Computed values

[hybrid DFT (HSE06)] wurtzite gallium mononitride, tin on the gallium site neighboring hydrogen in an interstitial position, charge +1, spin 1/2, about Cs symmetry, nucleus: Ga with 4 N at 1.93 to 1.97 Å, 3.2 Å from the atom with the most spin (remark: this charge is never the stable one): ⁶⁹Ga quadrupolar coupling constant CQ = 7.15 MHz, EFG asymmetry parameter η = 0.88, net spin within the atom's Voronoi cell = 0.001 electrons, s contribution to the site's PAW-sphere spin magnetisation = -0.001 electrons, p-orbital spin population in the atom's PAW sphere = -0.002 electrons